Simulation summary

crystal  space group  system  theory  remark  surface energy γ [J m-2]
BaSi  Cmcm  (100) slab, film thickness 9.9 Å  DFT-r2SCAN  -  0.84
rutile MgF2  P42/mnm  (001) slab, film thickness 4.6 Å  rVV10  doubtful: it includes the strain energy of another functional's geometry  1.27